Calculated properties

Q: What does DFT (PBE) give for NiPd2PtGe4 (Pm) (under biaxial strain of -2.25% in the (001) plane, other dimensions fixed)?
A: The average nearest-neighbor distance is 2.446 Å, the minimum distance from Ni to its nearest neighbors is 2.417 Å and the longest center-to-vertex distance in the Ni coordination polyhedron is 2.520 Å.

Task: estimate the DFT (PBE) result for CoPtSi2 (P21/m) (same cell size and shape as PtPdSi2).
Answer: average nearest-neighbor distance 2.387 Å and average distance from the Co site to its 10 nearest neighbors 2.646 Å

Q: What does rev-vdW-DF2 give for MnSiF6 (P4/mmm) (on the lattice of MgSiF6)?
A: The average nearest-neighbor distance is 1.772 Å and the average distance from the Mn site to its 4 nearest neighbors is 1.848 Å.

Q: What does rev-vdW-DF2 give for Sn3CuO4 (P4mm) (under biaxial strain of +3% in the (001) plane, other dimensions fixed)?
A: The average nearest-neighbor distance is 2.173 Å, the minimum distance from O to its nearest neighbors is 2.001 Å and the longest center-to-vertex distance in the O coordination polyhedron is 2.291 Å.

Q: What does DFT (PBE) give for CsAuSe (Cmcm) (+3.6% uniaxial strain along [100], other dimensions held)?
A: The average nearest-neighbor distance is 2.856 Å, the minimum distance from Se to its nearest neighbors is 2.452 Å and the longest center-to-vertex distance in the Se coordination polyhedron is 2.452 Å.

Task: estimate the DFT (PBE) result for WNb (P4/mmm) (same cell size and shape as NbRu).
Answer: average nearest-neighbor distance 2.752 Å and average distance from the W site to its 14 nearest neighbors 2.933 Å

Task: estimate the DFT (PBE) result for Pb4SSeTe2 (P2/m) (shear strain of +3.6% between the [100] and [010] directions).
Answer: average nearest-neighbor distance 3.088 Å, minimum distance from Te to its nearest neighbors 3.214 Å and longest center-to-vertex distance in the Te coordination polyhedron 3.296 Å

Task: estimate the DFT (PBE) result for a sheet of GeScSbTe4.
Answer: average nearest-neighbor distance 2.908 Å, thickness d from the bottommost to the topmost atom 11.41 Å, lattice parameter a 4.182 Å and average distance from the Sc site to its 6 nearest neighbors 2.956 Å

Task: estimate the r2SCAN meta-GGA result for Ga2In3P2As3 (R3m) (under biaxial strain of +1% in the (0001) plane, other dimensions fixed).
Answer: average nearest-neighbor distance 2.511 Å and longest center-to-vertex distance in the Ga coordination polyhedron 2.530 Å

Task: estimate the DFT (PBE) result for In2Pt (I4/mcm) (same cell size and shape as PtTl2).
Answer: average nearest-neighbor distance 2.934 Å and average distance from the In site to its 15 nearest neighbors 3.424 Å

Task: estimate the DFT (PBE) result for TaTiGeSi3 (C2) (on the lattice of HfTiGeSi3).
Answer: average nearest-neighbor distance 2.618 Å and average distance from the Ta site to its 10 nearest neighbors 2.784 Å

Q: What does DFT (PBE) give for MoReP2 (P-3m1) (on the lattice of MoHfP2)?
A: The average nearest-neighbor distance is 2.544 Å and the average distance from the Re site to its 6 nearest neighbors is 2.535 Å.

Q: What does DFT-LDA give for a two-dimensional structure of Zr4S4Te3Se?
A: The average nearest-neighbor distance is 2.611 Å, the thickness d from the bottommost to the topmost atom is 3.245 Å, the lattice parameter a is 7.398 Å and the average Zr-site bond length (first coordination sphere) is 2.636 Å.

Task: estimate the r2SCAN meta-GGA result for GaTi3 (P63/mmc) (same cell size and shape as Ti3Sn).
Answer: average nearest-neighbor distance 2.879 Å and average distance from the Ga site to its 12 nearest neighbors 2.922 Å

Q: What does r2SCAN meta-GGA give for Al3Hf3C5 (P63/mmc) (under biaxial strain of +2% in the (10-10) plane, other dimensions fixed)?
A: The average nearest-neighbor distance is 2.141 Å, the minimum distance from C to its nearest neighbors is 1.930 Å and the longest center-to-vertex distance in the C coordination polyhedron is 2.384 Å.

Q: What does DFT (PBEsol) give for Al2GaBAs4 (P-42m) (+2.4% biaxial strain in the (001) plane, other dimensions held)?
A: The average nearest-neighbor distance is 2.296 Å, the minimum distance from B to its nearest neighbors is 2.186 Å and the longest center-to-vertex distance in the B coordination polyhedron is 2.186 Å.

Task: estimate the PBE+D3(BJ) result for HfZrSe4 (C2/m) (+1.5% biaxial strain in the (100) plane, other dimensions held).
Answer: average nearest-neighbor distance 2.683 Å, minimum distance from Hf to its nearest neighbors 2.679 Å and longest center-to-vertex distance in the Hf coordination polyhedron 2.683 Å

Task: estimate the DFT (PBE) result for MgO2 (R-3m) (shear strain of +1.8% between the [1-100] and [0001] directions).
Answer: average nearest-neighbor distance 1.690 Å, minimum distance from O to its nearest neighbors 1.487 Å and longest center-to-vertex distance in the O coordination polyhedron 1.487 Å

Task: estimate the DFT (PBEsol) result for CuCoTi2 (P4/mmm) (shear strain of +2.25% between the [100] and [001] directions).
Answer: average nearest-neighbor distance 2.541 Å, minimum distance from Cu to its nearest neighbors 2.623 Å and longest center-to-vertex distance in the Cu coordination polyhedron 3.109 Å

Q: What does DFT (PBE) give for Hf3W4Si5 (Cm) (under biaxial strain of +1.5% in the (001) plane, other dimensions fixed)?
A: The average nearest-neighbor distance is 2.557 Å, the minimum distance from Hf to its nearest neighbors is 2.740 Å and the longest center-to-vertex distance in the Hf coordination polyhedron is 3.636 Å.

Task: estimate the PBE+D3(BJ) result for VGaAs2I2 (Cm) (same cell size and shape as AlVAs2I2).
Answer: average nearest-neighbor distance 2.573 Å and average Ga-site bond length (first coordination sphere) 2.504 Å

Task: estimate the DFT (PBE) result for Pb8NaK3 (P3m1) (same cell size and shape as K3NaAu8).
Answer: average nearest-neighbor distance 3.021 Å and average Pb-site bond length (first coordination sphere) 3.149 Å

Q: What does DFT-LDA give for TlInSe2 (I4/mcm) (under biaxial strain of +1.5% in the (001) plane, other dimensions fixed)?
A: The average nearest-neighbor distance is 2.859 Å, the minimum distance from In to its nearest neighbors is 3.276 Å and the longest center-to-vertex distance in the In coordination polyhedron is 3.836 Å.

Q: What does DFT (PBEsol) give for HfTi3N2 (Amm2) (+1% uniaxial strain along [010], other dimensions held)?
A: The average nearest-neighbor distance is 2.093 Å, the minimum distance from N to its nearest neighbors is 2.071 Å and the longest center-to-vertex distance in the N coordination polyhedron is 2.192 Å.

Task: estimate the DFT (PBEsol) result for SnO (R-3m) (same cell size and shape as NiO).
Answer: average nearest-neighbor distance 2.060 Å and average distance from the Sn site to its 6 nearest neighbors 2.060 Å

Q: What does DFT (PBE) give for Co2SiO4 (Fd-3m) ([001] axis strained by +2%, remaining dimensions unchanged)?
A: The average nearest-neighbor distance is 1.794 Å, the minimum distance from Co to its nearest neighbors is 2.103 Å and the longest center-to-vertex distance in the Co coordination polyhedron is 2.145 Å.

Q: What does DFT (PBE) give for ScBiO3 (R3c) (same cell size and shape as BiFeO3)?
A: The average nearest-neighbor distance is 2.093 Å and the average distance from the Sc site to its 6 nearest neighbors is 2.082 Å.

Task: estimate the DFT (PBE) result for PbCd3Se2Te2 (Pm) (-2.4% biaxial strain in the (010) plane, other dimensions held).
Answer: average nearest-neighbor distance 2.739 Å, minimum distance from Te to its nearest neighbors 2.782 Å and longest center-to-vertex distance in the Te coordination polyhedron 3.103 Å

Task: estimate the PBE+D3(BJ) result for MoWSe4 (C2/m) ([010] axis strained by -4.5%, remaining dimensions unchanged).
Answer: average nearest-neighbor distance 2.509 Å, minimum distance from Se to its nearest neighbors 2.506 Å and longest center-to-vertex distance in the Se coordination polyhedron 2.537 Å

Task: estimate the DFT (PBE) result for β-B2HfO5 (shear strain of +2.25% between the [001] and [010] directions).
Answer: average nearest-neighbor distance 1.539 Å, minimum distance from O to its nearest neighbors 1.428 Å and longest center-to-vertex distance in the O coordination polyhedron 1.546 Å

Task: estimate the DFT (PBEsol) result for SnTiCaPbO6 (F-43m) (same cell size and shape as PbCaHfSnO6).
Answer: average nearest-neighbor distance 2.172 Å and average distance from the Ti site to its 6 nearest neighbors 1.983 Å

Q: What does DFT (PBEsol) give for HfSiO4 (Cmmm) (shear strain of +1.5% between the [010] and [100] directions)?
A: The average nearest-neighbor distance is 1.848 Å, the minimum distance from Si to its nearest neighbors is 1.768 Å and the longest center-to-vertex distance in the Si coordination polyhedron is 1.877 Å.